compound & case & theory & remark & result \\
\hline
reconstructed F-terminated amorphous SiO2 & recoil ejection of SiF from the surface, outward momentum normal to the surface imparted to the entire SiF moiety, attached via 3 Si–O bonds with its Si lying 1.22 Å beneath the topmost atom, 1.45 nm² simulation cell, 0 K & PBEsol on r²SCAN geometries & not checked against measurements; a learned potential made the glass & frozen-atom removal energy (to take neutral SiF far away with every atom frozen) 16.34 eV \\
amorphous Al2O3 on an amorphous SiO2 substrate & O atom (bonded to 2 Si at 1.61 to 1.62 Å with an angle of 122°; 3.4 Å from the defect's centre; 1.7 Å into the amorphous SiO2 from the interface) at interstitial H (charge -1; 3.8 Å into the amorphous SiO2 from the interface) in a stack & PBEsol ΔSCF on HSE06 geometries & atoms' shifts narrowly missed their lab check; one small model of the interface; atoms move off their sites; not converged with the cell's size & core-level O 1s binding-energy shift (relative to the same atom without the defect) -0.62 eV; initial-state part of the O 1s shift (relative to the same atom without the defect) -0.61 eV \\